1. HfTi5N4 [C2/m]: r2SCAN+DMFT at 600 K with no U on the anions ratio of DMFT to DFT optical spectral weight up to 0.5 eV 98 %, light transmittance τv (metal film, thickness 10 nm, DMFT) 28 %, share of incident solar energy absorbed by a flat surface in DMFT 42.4 %, DMFT-calculated linear absorption coefficient for 5000 nm light 30.1 per μm, R(5000 nm) from DMFT 87 %, band gap in the paramagnetic state (DMFT optics) 0.0 eV
2. HfTi3N4 [Cmmm]: r2SCAN+DMFT at 600 K with no U on the anions ratio of DMFT to DFT optical spectral weight up to 0.5 eV 92 %, light transmittance τv (metal film, thickness 10 nm, DMFT) 69 %, share of incident solar energy absorbed by a flat surface in DMFT 25.4 %, DMFT-calculated linear absorption coefficient for 5000 nm light 71.3 per μm, R(5000 nm) from DMFT 97 %, band gap in the paramagnetic state (DMFT optics) 0.0 eV
3. LaIr₂O₆ [P-31m]: r2SCAN+DMFT at 600 K with no U on the anions (remark: as a metal, which may be false) ratio of DMFT to DFT optical spectral weight up to 0.5 eV 95 %, light transmittance τv (10 nm film, DMFT) 89 %, solar absorptance αs of the smooth metallic surface (DMFT) 73 %, DMFT-calculated linear absorption coefficient for 633 nm light 4.7 per μm, R(633 nm) from DMFT 7 %, band gap in the paramagnetic state (DMFT optics) 0.0 eV
4. Ti4ON [I41md]: r2SCAN+DMFT at 600 K with no U on the anions ratio of DMFT to DFT optical spectral weight up to 0.5 eV 92 %, light transmittance τv (metal film, thickness 10 nm, DMFT) 25 %, share of incident solar energy absorbed by a flat surface in DMFT 45.3 %, DMFT-calculated linear absorption coefficient for 5000 nm light 33.9 per μm, R(5000 nm) from DMFT 89 %, band gap in the paramagnetic state (DMFT optics) 0.0 eV
5. Ti8O2N3 [C2/m]: r2SCAN+DMFT at 600 K with no U on the anions ratio of DMFT to DFT optical spectral weight up to 0.5 eV 97 %, light transmittance τv (metal film, thickness 10 nm, DMFT) 24 %, share of incident solar energy absorbed by a flat surface in DMFT 38.9 %, DMFT-calculated linear absorption coefficient for 5000 nm light 27.2 per μm, R(5000 nm) from DMFT 84 %, band gap in the paramagnetic state (DMFT optics) 0.0 eV
6. ScTi₅N₆ [C2/m]: r2SCAN+DMFT at 600 K with no U on the anions ratio of DMFT to DFT optical spectral weight up to 0.5 eV 93 %, light transmittance τv (10 nm film, DMFT) 76.2 %, solar absorptance αs of the smooth metallic surface (DMFT) 31 %, DMFT-calculated linear absorption coefficient for 633 nm light 48.4 per μm, R(633 nm) from DMFT 75 %, band gap in the paramagnetic state (DMFT optics) 0.0 eV
7. HfTi₄N₄ [I4/m]: r2SCAN+DMFT at 600 K with no U on the anions ratio of DMFT to DFT optical spectral weight up to 0.5 eV 94 %, light transmittance τv (metal film, thickness 10 nm, DMFT) 29 %, share of incident solar energy absorbed by a flat surface in DMFT 37 %, DMFT-calculated linear absorption coefficient for 5000 nm light 38.8 per μm, R(5000 nm) from DMFT 91 %, band gap in the paramagnetic state (DMFT optics) 0.0 eV
8. Ti₅MoN₆ [C2/m]: r2SCAN+DMFT at 600 K with no U on the anions ratio of DMFT to DFT optical spectral weight up to 0.5 eV 77 %, light transmittance τv (10 nm film, DMFT) 46.4 %, solar absorptance αs of the smooth metallic surface (DMFT) 32 %, DMFT-calculated linear absorption coefficient for 633 nm light 74.5 per μm, R(633 nm) from DMFT 73 %, band gap in the paramagnetic state (DMFT optics) 0.0 eV
9. Ti3CN2 [Immm]: r2SCAN+DMFT at 600 K with no U on the anions ratio of DMFT to DFT optical spectral weight up to 0.5 eV 94 %, light transmittance τv (10 nm film, DMFT) 59.9 %, solar absorptance αs of the smooth metallic surface (DMFT) 42 %, DMFT-calculated linear absorption coefficient for 633 nm light 29.9 per μm, R(633 nm) from DMFT 30 %, band gap in the paramagnetic state (DMFT optics) 0.0 eV